DFT results

When Ca2ScFe3O8 in Cm, no. 8 is calculated with DFT-HSE06, the maximum atom-resolved spin moment is 4.125 μ_B.

We ran DFT-HSE06 on LaMn2Ge2N in Cmmm, no. 65 and found that its maximum atom-resolved spin moment is 3.300 μ_B.

When TiVO4 in Pmn2_1, no. 31 is calculated with DFT-HSE06, the maximum atom-resolved spin moment is 0.841 μ_B.

We ran PBEsol+SOC on SrVF6 in R-3m, no. 166 and found that its maximum atom-resolved spin moment is 0.949 μ_B and its maximum absolute local orbital moment is 0.078 μ_B.

When RbKMoCl4Br2 in C2, no. 5 (under uniaxial strain of +2.4% in the [001] direction) is calculated with DFT-r2SCAN, the maximum atom-resolved spin moment is 1.501 μ_B, the strain-induced change in total energy is 0.810 meV atom⁻¹ and the uniaxial stress (+ tensile, − compressive) is 0.354 GPa.

We ran PBEsol+SOC on PbVO3 in P2_1/m, no. 11 (alternating spin-up and spin-down (010) planes) and found that its maximum atom-resolved spin moment is 0.904 μ_B and its maximum absolute local orbital moment is 0.020 μ_B.

When Li3CrH6 in C2/m, no. 12 is calculated with DFT (LDA), the maximum atom-resolved spin moment is 2.614 μ_B.

When Ca2VO3 in Immm, no. 71 is calculated with DFT-PBEsol, the maximum atom-resolved spin moment is 2.308 μ_B.